Calculated properties

Compound	Symmetry	Theory	C44 [GPa]	Poisson's ratio (Hill)	Longitudinal acoustic velocity (polycrystalline average) [km s⁻¹]	Polycrystalline transverse sound velocity [km s⁻¹]	θ_D from elastic constants [K]
Ga₃Hf₂Ni	#166	PET-OMat-S (machine-learned potential)	79.81	0.251	4.664	2.690	352.6
NbPt	#129	PET-OMAD-S (machine-learned potential)	84.12	0.363	4.510	2.089	277.0